Crystal, Symmetry, Case, Functional, Remark, Surface energy [J/m²], expt.
ZrTiN2, P-6m2, "(11-20) surface, 4.6 Å film", PET-OMat-S (machine-learned potential), -, 2.10, -
cotunnite-type calcium difluoride(001) surface, -, film thickness 7.0 Å, PET-MAD-S 1.6 (machine-learned potential), -, 0.62, "CaF2 (fluorite, Fm-3m): surface energy 0.45 J/m² (controlled cleavage)"
tetragonal AgAl2Cu(110) surface, "P4mm, #99", film thickness 4.0 Å, PET-OMat-S (machine-learned potential), -, 1.01, -
scheelite hafnium germanate(001) surface, -, film thickness 8.0 Å, MACE-MPA-0 (machine-learned potential), -, 0.89, -
orthorhombic Al2W(100) surface, "Cmmm, #65", film thickness 7.3 Å, LDA, -, 2.01, -
orthorhombic InO2S2Ta(100) surface, "Cmmm, #65", film thickness 6.8 Å, SevenNet-l3i5 (machine-learned potential), -, 0.53, -
hexagonal La2O3, P-3m1, "(10-11) surface, 8.9 Å film", PBEsol, -, 1.15, -
hexagonal titanium monoaluminide(11-20) surface, "P-6m2, #187", film thickness 5.7 Å, PBE, doubtful: it includes the strain energy of another functional's geometry, 1.46, -